Simulation summary

Sm2MgGe2 (space group #127) by r2SCAN -> real part of the relative permittivity at 633 nm 12, imaginary part of the dielectric function at 633 nm 18
AuBiAs2 (space group #12) by r2SCAN -> reflectance dip wavelength 420 nm, dip reflectivity R_dip 53 %
ZnVF6 (space group #12) by r2SCAN+U -> E_f -2.86 eV atom⁻¹
Ba3Sr4(BO3)3F5 (space group #186) by r2SCAN -> electron band mass 1.90 mₑ
LaPSe (space group #62) by r2SCAN+rVV10 -> electric field gradient Vzz at P -12.0 ×10²¹ V/m², EFG asymmetry parameter η at the P site 0.64
Tl3SnBr6 (space group R-3) by r2SCAN+rVV10 -> electric field gradient Vzz at Tl 10.8 ×10²¹ V/m², EFG asymmetry parameter η at the Tl site 0.30
SrCoGa (space group P4/nmm) by r2SCAN+rVV10 -> Co 3d PDOS per atom integrated over occupied states 7.8, occupied Co 3d band center relative to the Fermi level -2.19 eV, Ga 4s PDOS per atom integrated over occupied states 1.5, occupied Ga 4s band center relative to the Fermi level -6.50 eV, Ga 4p PDOS per atom integrated over occupied states 2.9, occupied Ga 4p band center relative to the Fermi level -2.17 eV
Zr4As3 (space group #220) by r2SCAN -> shear modulus 64.9 GPa, Young's modulus E 168 GPa, Poisson's ratio σ 0.29, D_calc 7.20 g/cm³, B 135 GPa, AU 0.85
SrIr2GeSi (space group #107) by r2SCAN -> shear modulus 82.2 GPa, Young's modulus E 197 GPa, Poisson's ratio σ 0.20, D_calc 10.3 g/cm³, B 98.7 GPa, AU 0.69
Cs3LiPa3Se8 (space group #166) by r2SCAN+rVV10 -> energy above hull (E_hull) 70 meV atom⁻¹, cohesive energy (E_coh) 4.67 eV atom⁻¹, D_calc 5.55 g/cm³, SOC-corrected formation energy -1.589 eV atom⁻¹
Sc2ZrZn (space group #44) by r2SCAN -> ωp 3.29 eV, rms Fermi velocity ⟨v_F²⟩^(1/2) 3.01 ×10⁵ m/s, interconnect figure of merit ρλ 14.4 ×10⁻¹⁶ Ω m², lowest free-carrier plasma energy 2.65 eV, largest principal plasma frequency 4.12 eV, product of bulk resistivity and mean free path (ρ0λ) along the optimal axis 10.1 ×10⁻¹⁶ Ω m²
KCaInCl4 (space group #107) by r2SCAN+SOC -> SOC-induced valence-band spin splitting 9 meV, conduction-electron spin splitting 11 meV, spin-splitting parameter α of the conduction band 0.12 eV Å